ordered Cs0.2K0.8I (space group Immm) by r2SCAN+rVV10 -> rms displacement along one axis at 0 K (Cs) 0.052 Å, rms displacement along one axis at 0 K (K) 0.071 Å, rms displacement along one axis at 0 K (I) 0.054 Å
Na3Gd(BO3)2 (space group P21/c) by r²SCAN -> rms displacement along one axis at 0 K (Na) 0.067 Å, rms displacement along one axis at 0 K (Gd) 0.032 Å, rms displacement along one axis at 0 K (B) 0.054 Å, rms displacement along one axis at 0 K (O) 0.063 Å
Pb2OClF (space group Cmme) by r²SCAN -> rms displacement along one axis at 0 K (Pb) 0.036 Å, rms displacement along one axis at 0 K (O) 0.059 Å, rms displacement along one axis at 0 K (Cl) 0.070 Å, rms displacement along one axis at 0 K (F) 0.071 Å
Li4P2O7 (lithium pyrophosphate) (space group P-1) by r²SCAN -> rms displacement along one axis at 0 K (Li) 0.083 Å, rms displacement along one axis at 0 K (P) 0.042 Å, rms displacement along one axis at 0 K (O) 0.060 Å
Ba6PtRu2O12Cl2 (space group P-3m1) by r²SCAN -> rms displacement along one axis at 0 K (Ba) 0.039 Å, rms displacement along one axis at 0 K (Pt) 0.028 Å, rms displacement along one axis at 0 K (Ru) 0.033 Å, rms displacement along one axis at 0 K (O) 0.062 Å, rms displacement along one axis at 0 K (Cl) 0.072 Å
Sr3B2S6 (space group C2/c) by r²SCAN -> rms displacement along one axis at 0 K (Sr) 0.046 Å, rms displacement along one axis at 0 K (B) 0.062 Å, rms displacement along one axis at 0 K (S) 0.056 Å
spinel CuAl5S8 by r²SCAN -> rms displacement along one axis at 0 K (Cu) 0.048 Å, rms displacement along one axis at 0 K (Al) 0.051 Å, rms displacement along one axis at 0 K (S) 0.047 Å
YInTeO6 (space group P-31c) by r²SCAN -> rms displacement along one axis at 0 K (Y) 0.036 Å, rms displacement along one axis at 0 K (In) 0.034 Å, rms displacement along one axis at 0 K (Te) 0.028 Å, rms displacement along one axis at 0 K (O) 0.055 Å
Fe2Sn(PO4)3 (space group R-3c) by r2SCAN+U (remark: Force constants that were fitted to randomly displaced supercells do give a clearly imaginary mode, which these waves may have missed) -> rms displacement along one axis at 0 K (Fe) 0.040 Å, rms displacement along one axis at 0 K (Sn) 0.038 Å, rms displacement along one axis at 0 K (P) 0.040 Å, rms displacement along one axis at 0 K (O) 0.062 Å
KFe3(SO4)2(OH)6 (space group R-3m) by r2SCAN+U -> rms displacement along one axis at 0 K (K) 0.061 Å, rms displacement along one axis at 0 K (Fe) 0.042 Å, rms displacement along one axis at 0 K (H) 0.135 Å, rms displacement along one axis at 0 K (S) 0.042 Å, rms displacement along one axis at 0 K (O) 0.061 Å
Na2HPO4 (space group P21/c) by r²SCAN -> rms displacement along one axis at 0 K (Na) 0.069 Å, rms displacement along one axis at 0 K (H) 0.121 Å, rms displacement along one axis at 0 K (P) 0.045 Å, rms displacement along one axis at 0 K (O) 0.065 Å
TlErS2 (space group R-3m) by r2SCAN+rVV10 -> rms displacement along one axis at 0 K (Tl) 0.045 Å, rms displacement along one axis at 0 K (Er) 0.034 Å, rms displacement along one axis at 0 K (S) 0.052 Å
CdBeSe2 (space group I-42d) by r²SCAN -> rms displacement along one axis at 0 K (Cd) 0.044 Å, rms displacement along one axis at 0 K (Be) 0.070 Å, rms displacement along one axis at 0 K (Se) 0.042 Å
TlBi3F10 (space group Fm-3m) by r²SCAN -> rms displacement along one axis at 0 K (Tl) 0.048 Å, rms displacement along one axis at 0 K (Bi) 0.031 Å, rms displacement along one axis at 0 K (F) 0.071 Å
Ca3Ta2O8 (space group I41/a) by r²SCAN -> rms displacement along one axis at 0 K (Ca) 0.048 Å, rms displacement along one axis at 0 K (Ta) 0.028 Å, rms displacement along one axis at 0 K (O) 0.057 Å
PbNiF6 (space group R-3) by r2SCAN+U -> rms displacement along one axis at 0 K (Pb) 0.032 Å, rms displacement along one axis at 0 K (Ni) 0.042 Å, rms displacement along one axis at 0 K (F) 0.066 Å
CaYAgTe2Se (space group Cmcm) by r2SCAN+rVV10 -> rms displacement along one axis at 0 K (Ag) 0.047 Å, rms displacement along one axis at 0 K (Ca) 0.063 Å, rms displacement along one axis at 0 K (Y) 0.042 Å, rms displacement along one axis at 0 K (Te) 0.040 Å, rms displacement along one axis at 0 K (Se) 0.044 Å
TlCr3S5 (space group C2/m) by r²SCAN -> rms displacement along one axis at 0 K (Tl) 0.050 Å, rms displacement along one axis at 0 K (Cr) 0.042 Å, rms displacement along one axis at 0 K (S) 0.048 Å
VSbO4 (space group I41md) by r²SCAN -> rms displacement along one axis at 0 K (V) 0.036 Å, rms displacement along one axis at 0 K (Sb) 0.028 Å, rms displacement along one axis at 0 K (O) 0.052 Å
CrTeSe4 (space group C2/m) by r2SCAN+rVV10 -> rms displacement along one axis at 0 K (Cr) 0.043 Å, rms displacement along one axis at 0 K (Te) 0.038 Å, rms displacement along one axis at 0 K (Se) 0.043 Å
Ca3Cr3N5 (space group P-1) by r²SCAN -> rms displacement along one axis at 0 K (Ca) 0.051 Å, rms displacement along one axis at 0 K (Cr) 0.040 Å, rms displacement along one axis at 0 K (N) 0.061 Å
TaMnP (space group Pnma) by r²SCAN -> rms displacement along one axis at 0 K (Ta) 0.028 Å, rms displacement along one axis at 0 K (Mn) 0.038 Å, rms displacement along one axis at 0 K (P) 0.042 Å
LiMnVO4 (space group Cmcm) by r2SCAN+U -> rms displacement along one axis at 0 K (Li) 0.090 Å, rms displacement along one axis at 0 K (Mn) 0.044 Å, rms displacement along one axis at 0 K (V) 0.038 Å, rms displacement along one axis at 0 K (O) 0.059 Å
Ba2MgO3 (space group C2/c) by r²SCAN -> rms displacement along one axis at 0 K (Ba) 0.038 Å, rms displacement along one axis at 0 K (Mg) 0.049 Å, rms displacement along one axis at 0 K (O) 0.065 Å